DFT results

compound, symmetry, system, theory, result
CrCu5, Cmmm, -, PBEsol+DMFT, largest paramagnetic-state d-shell local moment at long times 4.081 μ_B; largest instantaneous d-shell magnetic moment 4.199 μ_B
C15 Cr₂Nb, -, (001) plane strained biaxially by +0.5%, PBEsol+DMFT, largest paramagnetic-state d-shell local moment at long times 0.253 μ_B; largest instantaneous d-shell magnetic moment 2.007 μ_B; quasiparticle mass enhancement 1.265
ordered Hf₀.₂Ti₀.₈S₀.₆Se₁.₄, P3m1, -, PBEsol+DMFT, largest paramagnetic-state d-shell local moment at long times 0.056 μ_B; largest instantaneous d-shell magnetic moment 1.468 μ_B; quasiparticle mass enhancement 1.085
MoPt2Ni2, C2/m, -, PBEsol+DMFT, largest paramagnetic-state d-shell local moment at long times 0.117 μ_B; largest instantaneous d-shell magnetic moment 1.797 μ_B; quasiparticle mass enhancement 1.303
ZnRh₅, P4/mmm, -, PBEsol+DMFT, largest paramagnetic-state d-shell local moment at long times 0.152 μ_B; largest instantaneous d-shell magnetic moment 1.325 μ_B; quasiparticle mass enhancement 1.240
Ti₃Y, Cmcm, -, PBEsol+DMFT, largest paramagnetic-state d-shell local moment at long times 0.189 μ_B; largest instantaneous d-shell magnetic moment 1.690 μ_B; quasiparticle mass enhancement 1.223
Ti5Pd, P4/mmm, -, PBEsol+DMFT, largest paramagnetic-state d-shell local moment at long times 0.295 μ_B; largest instantaneous d-shell magnetic moment 1.700 μ_B; quasiparticle mass enhancement 1.214
VMoS₄, P2/m, -, PBEsol+DMFT, largest paramagnetic-state d-shell local moment at long times 0.340 μ_B; largest instantaneous d-shell magnetic moment 1.856 μ_B; quasiparticle mass enhancement 1.270
MgZrPdGa, F-43m, -, PBEsol+DMFT, largest paramagnetic-state d-shell local moment at long times 0.018 μ_B; largest instantaneous d-shell magnetic moment 0.728 μ_B; quasiparticle mass enhancement 1.008
ZnCo₄Zr₃, R3̄m, -, PBEsol+DMFT, largest paramagnetic-state d-shell local moment at long times 0.537 μ_B; largest instantaneous d-shell magnetic moment 1.501 μ_B; quasiparticle mass enhancement 1.785
V₂Nb, Fd3̄m, -, PBEsol+DMFT, largest paramagnetic-state d-shell local moment at long times 0.215 μ_B; largest instantaneous d-shell magnetic moment 1.893 μ_B; quasiparticle mass enhancement 1.204
Hf3VN4, Pmmm, on the lattice of Hf3TiN4, PBEsol+DMFT, largest paramagnetic-state d-shell local moment at long times 2.076 μ_B; largest instantaneous d-shell magnetic moment 2.484 μ_B
Ir₂Ru, P3̄m1, -, PBEsol+DMFT, largest paramagnetic-state d-shell local moment at long times 0.097 μ_B; largest instantaneous d-shell magnetic moment 1.574 μ_B; quasiparticle mass enhancement 1.080
Rh₂NiScB₂, Cccm, -, PBEsol+DMFT, largest paramagnetic-state d-shell local moment at long times 0.041 μ_B; largest instantaneous d-shell magnetic moment 1.238 μ_B; quasiparticle mass enhancement 1.099
TiWPtAl3, Amm2, -2% uniaxial strain along [010], PBEsol+DMFT, largest paramagnetic-state d-shell local moment at long times 0.086 μ_B; largest instantaneous d-shell magnetic moment 1.602 μ_B; quasiparticle mass enhancement 1.079
CrZr₂N, P3̄m1, -, PBEsol+DMFT, largest paramagnetic-state d-shell local moment at long times 3.198 μ_B; largest instantaneous d-shell magnetic moment 3.571 μ_B